slab model of the orthorhombic Pca21 HfO₂ (101) surface (free-standing, 8 cation layers), bulk P along [001], NH₃ surface density of 3 per 36 Å² on each of the two faces
functional: r²SCAN+rVV10
remark: not checked against measurements; it may have no barrier to the lower form; only metastable
out-of-plane distance between metal-ion layers 7 and 8, numbered from the positively poled face: 1.710 Å

substrate-free Hf₀.₅Zr₀.₅O₂ film 12 cation layers thick, cut parallel to the (010) plane of the monoclinic P21/c crystal, Hf planes alternating with Zr planes, no capping or adsorbates
functional: r²SCAN+rVV10
remark: not checked against measurements
cation interlayer distance d_7,8, counted from the higher-vacuum-level face: 2.605 Å
cation interlayer distance d_8,9, counted from the higher-vacuum-level face: 2.611 Å
cation interlayer distance d_9,10, counted from the higher-vacuum-level face: 2.595 Å
cation interlayer distance d_10,11, counted from the higher-vacuum-level face: 2.644 Å
cation interlayer distance d_11,12, counted from the higher-vacuum-level face: 2.399 Å

slab model of the orthorhombic Pca21 ZrO₂ (111) surface (free-standing, 8 cation layers), polar along c, both faces bare
functional: r²SCAN+rVV10
remark: not checked against measurements
out-of-plane distance between metal-ion layers 7 and 8, numbered from the positively poled face: 2.967 Å